Calculated properties

r²SCAN+D3(BJ) gives Al replacing W (AlW) in tungstenite (tungsten disulfide) (P6_3/mmc) (Al doping level: 12.5%) a unit-cell edge length a of 3.201 Å, a length of lattice vector c of 12.26 Å, an average bond length at the dopant site (6 nearest neighbors) of 2.395 Å and a relative variation of the volume per atom of 0.916 %.
DFT (r2SCAN) gives PbSnTe2 (R3m) a unit-cell edge length a of 4.453 Å and a length of lattice vector c of 24.68 Å.
DFT (r2SCAN) gives Si substituting for P (next to 3 B) in Al2B3P4As (R3m) (1 in 16) a unit-cell edge length a of 3.479 Å, a length of lattice vector c of 44.23 Å, an average bond length at the dopant site (3 nearest neighbors) of 2.104 Å and a relative variation of the volume per atom of -0.241 %.
DFT (r2SCAN) predicts that yuanjiangite (AuSn) has a unit-cell edge length a of 4.355 Å and a length of lattice vector c of 5.614 Å. Experimentally, it has a = 4.322, c = 5.523 Å (hP4).